formula, symmetry, system, method, remark, calculated E_gap [eV], measured
AlNiRu2, Fm-3m, +0.5% biaxial strain in the (001) plane, DFT (LDA), -, 0.00, -
In5AlSb6, C222, -, hybrid DFT (HSE06), -, 0.55, -
MnN (manganese mononitride), I4/mmm, +2% biaxial strain in the (100) plane, DFT (LDA), -, 0.00, -
CaB2O3F2, P31m, -, hybrid DFT (HSE06), -, 8.64, -
Ni5CoFe4Mn2, Pmm2, -, hybrid DFT (HSE06), -, 0.00, -
CaAu2Se2, P-3m1, -, revM06, -, 0.58, -
C7H6ClNO4S, P-1, -1.5% uniaxial strain along [001], HSE06+D3(BJ), doubtful: the cell may not be fully relaxed, 3.62, -
Nb6Mg3O11, P-3m1, -, hybrid DFT (HSE06), -, 1.24, -
B19 RhMo, Pmma, "+2.4% uniaxial strain along [100], other dimensions held", DFT-PBEsol, -, 0.00, "unstrained RhMo (phase not stated): band gap 0 eV (a metal, no gap)"
B7N3P3As, Imm2, -, GFN1-xTB (tight binding), -, 1.90, -
Al4NP2As, P3m1, on the lattice of Ga4NP2As, SG4, -, 0.00, -
AlFe4Co8Si3, Pm-3m, +1.5% biaxial strain in the (001) plane, DFT-PBEsol, -, 0.00, -
NbSi2C3, P3m1, at 6 GPa, MS2, -, 0.00, -
Sr3TeS6, C2/m, -, rSCAN, -, 0.27, -
FeRhCaAsP, Imm2, +2.25% shear strain between [010] and [001], hybrid DFT (HSE06), -, 0.00, -
CrSiSe3, R-3, -, PBE0, -, 2.26, -